DFT results

## Cr1 Fe2 Li1 O8 V2 (space group No. 20)
r²SCAN+U results
net spin moment: 0.21 μB per atom